First-principles data

- monoclinic RbAuSeS2 [C2/c], (010) slab, 12.4 Å thick film: HSE calculated min. direct gap 2.780 eV
- orthorhombic ordered InAs0.4Sb0.6 [Imm2]: HISS calculated min. direct gap 0.375 eV, harmonic mean of the directional hole effective masses 0.065 m0 [lab value: InAs0.4Sb0.6 (alloy, F-43m): optical gap = 0.1 eV (298 K, approximate composition of gap minimum; may be raised by Moss-Burstein shift, optical absorption)]
- orthorhombic ordered In0.2Ga0.8Sb [Imm2], (010) slab, 10.9 Å thick film: GW (G0W0@r2SCAN) calculated min. direct gap 1.399 eV
- monoclinic ordered Zr0.6Ti0.4S2 [C2/m]: LDA calculated min. direct gap 0.274 eV
- TlCdBr3 [Pnma], (001) surface, 22.8 Å film: HISS calculated min. direct gap 4.275 eV
- monoclinic ScBiO4 [P2/c], (001) slab, 10.6 Å thick film: HISS calculated min. direct gap 2.974 eV
- monoclinic NaHgSe [C2/m], (010) slab, 13.4 Å thick film: r2SCAN-L calculated min. direct gap 1.937 eV
- GaTeSiAs [P3m1], sheet, 3 layers: HSE06+D3 (remark: doubtful) calculated min. direct gap 1.081 eV
- FrRb2TaTe4 [I-42m]: r2SCAN+SOC calculated min. direct gap 1.563 eV
- orthorhombic ordered In0.6Ga0.4As0.6Sb0.4 [Imm2]: HSE calculated min. direct gap 0.200 eV
- trigonal SrCa2O3 [P-3m1]: sX-LDA calculated min. direct gap 5.060 eV
- zinc metasilicate ilmenite, (11-20) slab, 4.8 Å thick film: optB88-vdW calculated min. direct gap 2.919 eV
- tetragonal Lu2MoO6 [I-42m], (101) slab, 3.9 Å thick film: HSE calculated min. direct gap 5.257 eV
- triclinic ordered PbSnS1.5Te0.5 [P-1], (100) slab, 6.9 Å thick film: HISS (remark: doubtful: the cells may differ in a second way, such as a distortion that only some of them made, so their differences needn't come from the stated change) calculated min. direct gap 0.307 eV
- hexagonal SrAgP [P63/mmc], (11-20) slab, 8.7 Å thick film: r²SCAN calculated min. direct gap 0.643 eV
- trigonal CaMg5P4 [P-3m1], (11-20) slab, 6.3 Å thick film: HSE calculated min. direct gap 1.678 eV
- orthorhombic ZnInNO [Pca21], (100) slab, 8.8 Å thick film: r2SCAN+D3(BJ)-ATM calculated min. direct gap 0.780 eV
- AgZn2GaS4, (100) film, approximately 11 Å in thickness, {110}-oriented in the parent tetragonal frame, selenium in place of the outermost sulfur: GGA-PBEsol calculated min. direct gap 1.318 eV
- tetragonal Ag2HgGeSe4 [I-42m], (100) slab, 8.8 Å thick film: r2SCAN+D3(BJ) calculated min. direct gap 0.711 eV
- B-type yttrium(III) oxide, (001) slab, 5.6 Å thick film: HSE calculated min. direct gap 2.399 eV [lab value: bulk Y2O3 (cubic, Ia-3): band gap = 5.6 eV]
- YHBrI [P-3m1]: HISS+SOC calculated min. direct gap 4.429 eV
- CaMgGe [Pnma], (001) surface, 12.4 Å film: HSE calculated min. direct gap 0.341 eV
- rhombohedral ordered In0.5Ga1.5NAs [R3m], (11-20) slab, 9.1 Å thick film: LDA calculated min. direct gap 0.425 eV
- 4H-germanium, (10-11) slab, hydrogen-terminated film, 10.9 Å thick: HSE calculated min. direct gap 1.556 eV
- orthorhombic ordered Cd0.2Hg0.8S0.2Te0.8 [Imm2], (010) slab, 11.3 Å thick film: HSE calculated min. direct gap 1.235 eV
- rhombohedral KClF6 [R-3], (11-20) slab, 11.2 Å thick film: r²SCAN calculated min. direct gap 3.342 eV
- HgZnO2 [I-42d], (110) surface, 7.0 Å film: HSE calculated min. direct gap 2.727 eV
- tetragonal BeCdSn2As4 [I-4], (100) slab, 5.8 Å thick film: r²SCAN calculated min. direct gap 0.889 eV
- hexagonal RbK2Bi [P-6m2], (11-20) slab, 12.4 Å thick film: HSE calculated min. direct gap 0.483 eV
- Rb2HfF6 [P-3m1], (11-20) surface, 6.1 Å film: HSE calculated min. direct gap 8.045 eV
- hexagonal LuTeH [P-6m2], (11-20) slab, 5.8 Å thick film: r2SCAN+D3(BJ)-ATM+SOC calculated min. direct gap 1.231 eV
- orthorhombic Hg3SeTe2 [Imm2], (010) slab, 6.8 Å thick film: vdW-DF2 calculated min. direct gap 0.523 eV